First-principles data

## CaNi5Ga2 (Immm)
DFT-r2SCAN results
EFG tensor eigenvalue Vzz for Ca: -1.35 ×10²¹ V/m²
Ca quadrupolar asymmetry parameter ηQ: 0.84
absolute value of eQV_zz/h at the calcium nucleus: 1.34 MHz
highest zero-field quadrupole resonance frequency of the Ca nuclei: 0.265 MHz
EFG tensor eigenvalue Vzz for Ga: 3.67 ×10²¹ V/m²
Ga quadrupolar asymmetry parameter ηQ: 0.52

## tetragonal Ti2NiSi2 (P4/mbm, #127)
DFT-r2SCAN results
E_form: -0.8 eV/atom

## LaCoNi2 (R-3m)
DFT-r2SCAN results
unscreened plasma energy of the conduction electrons: 3.60 eV
smallest principal Drude plasma energy ħω_p: 2.73 eV
lowest plasmon frequency: 9.09 eV
Q_LSP (−ε′/ε″) at 633 nm: 0.06
solar absorptance αs (opaque): 41 %
light transmittance τv of a 10 nm layer: 23 %

## YOF (Fddd)
DFT-r2SCAN results
EFG tensor eigenvalue Vzz for Y: 12.0 ×10²¹ V/m²
Y quadrupolar asymmetry parameter ηQ: 0.53
EFG tensor eigenvalue Vzz for O: -0.61 ×10²¹ V/m²
O quadrupolar asymmetry parameter ηQ: 0.45
absolute value of eQV_zz/h at the oxygen nucleus: 0.381 MHz
highest zero-field quadrupole resonance frequency of the O nuclei: 0.110 MHz

## Y6Au2Al (Immm)
DFT-r2SCAN results
colour parameter L*: 78
colour parameter a*: 2
CIELAB b*: 5
chroma (C*ab): 5

## tetragonal ScRh2Pt (P4/mmm, #123)
DFT-r2SCAN results
absorptive part of the interband relative permittivity at 0.5 eV: 18
absorptive part of the interband relative permittivity at 0.75 eV: 44
absorptive part of the interband relative permittivity at 1 eV: 52
absorptive part of the interband relative permittivity at 1.25 eV: 53
absorptive part of the interband relative permittivity at 1.5 eV: 42
absorptive part of the interband relative permittivity at 2 eV: 18

## Rb3CoF6 (P-1)
DFT-HSE06 results
largest sphere-integrated Co moment magnitude: 3.21 Bohr magnetons
largest sphere-integrated F moment magnitude: 0.11 Bohr magnetons

## cubic Hf2Rh6B (Fm-3m, #225)
DFT-r2SCAN results
mean Bader atomic volume of hafnium: 12.2 Å^3
mean Bader atomic volume of rhodium: 16.2 Å^3
mean Bader atomic volume of boron: 5.5 Å^3

## monoclinic MgSnF4 (C2/c, #15)
r2SCAN shifted to the HSE06 gap results
energy at which direct absorption first reaches 1 per micrometre: 5.01 eV
theoretical offset of the absorption onset above the band gap: 0.44 eV
energy at which direct absorption first reaches 10 per micrometre: 5.17 eV
direct absorption coefficient at 589 nm: 0.00 per μm
photovoltaic efficiency limit of a 0.5 μm film from direct optical transitions: 0.0 %

## monoclinic Y2Ni2Al3 (C2/m, #12)
DFT-r2SCAN results
elastic modulus c44: 87.8 GPa
elastic modulus c55: 57.4 GPa
elastic modulus c66: 51.6 GPa
elastic modulus c15: -3.9 GPa
elastic modulus c25: -9.2 GPa
elastic modulus c35: 25.3 GPa

## triclinic C15H13NO5S (P-1, #2)
r2SCAN+rVV10 results
average QTAIM charge of C: 0.11 e
average QTAIM charge of H: 0.10 e
average QTAIM charge of O: -0.93 e
average QTAIM charge of N: 0.35 e
average QTAIM charge of S: 1.38 e

## MnPd6In5 (Cmmm)
DFT-r2SCAN results
μ_Mn: 4.27 Bohr magnetons

## Rb2BaUSe4 (P2/m)
r2SCAN+rVV10 results
4p orbital population per Rb atom (occupied states): 6.0
barycentre of the filled part of the Rb 4p band referenced to the valence band edge Ev: -11.34 eV
5p orbital population per Ba atom (occupied states): 6.0
barycentre of the filled part of the Ba 5p band referenced to the valence band edge Ev: -12.77 eV
6d orbital population per U atom (occupied states): 2.3
5f orbital population per U atom (occupied states): 2.9

## trigonal YbAl2Ge2 (P-3m1, #164)
DFT-r2SCAN results
mean imaginary part of the interband dielectric function from 800 to 2500 nm: 10

## trigonal Rb3TlRu2O8 (P-3m1, #164)
DFT-r2SCAN results
electron DOS mass mde: 6.7 m_e
conduction band effective density of states Nc at room temperature: 4.4e+20 cm⁻³
separation between the lowest conduction band and the next one of the same spin: 0.15 eV
hole eff. mass: 21 m_e
valence-band density-of-states effective mass: 14 m_e
NV (300 K): 1.4e+21 cm⁻³

## monoclinic W5Mo7 (P2/m, #10)
DFT-r2SCAN results
average QTAIM charge of W: -0.11 e
average QTAIM charge of Mo: 0.08 e